First-principles data

Crystal, Case, Functional, Result
"bare CoSi2(111), ending in a Si-Co-Si trilayer", "reaction [C4H9S]* + Hf(NMe2)4 → NMe2* + [C4H9S]Hf(NMe2)3 (Hf(NMe2)4 = tetrakis(dimethylamido)hafnium) at a full inhibitor layer of butanethiol (bound by BuSH → C4H9S* + H*; 3.6 per nm²), less one molecule per cell,, 1.10 nm² cell", r2SCAN+rVV10, q_Bader of the reacting Co atom at the transition state -0.93 e; q_Bader of the reacting S atom at the transition state -0.64 e; q_Bader of the reacting Hf atom at the transition state 2.33 e; q_Bader of the reacting N atom at the transition state -1.45 e
clean cobalt (0001) surface, "reaction Ru(EtCp)2 → C14H17Ru* + H* (by C-H scission; Ru(EtCp)2 = bis(ethylcyclopentadienyl)ruthenium) at a full inhibitor layer of butylphosphonic acid (bound by BuPO3H2 → PC4H10O3* + ½ H2; 5.4 per nm²), less one molecule per cell,, 1.47 nm² periodic slab model", r2SCAN+rVV10, q_Bader of the reacting Co atom at the transition state 0.14 e; q_Bader of the reacting C atom at the transition state -0.17 e; q_Bader of the reacting H atom at the transition state -0.19 e
bare Cu(111), "reaction CoCp(CO)2 → Co(C5H5)(CO)* + CO* (CoCp(CO)2 = dicarbonyl(cyclopentadienyl)cobalt) at a full inhibitor layer of butanethiol (bound by BuSH → C4H9S* + ½ H2; 6.1 per nm²), less one molecule per cell,, 1.48 nm² cell", r2SCAN+rVV10, q_Bader of the reacting Co atom at the transition state 0.50 e; q_Bader of the reacting C atom at the transition state 0.90 e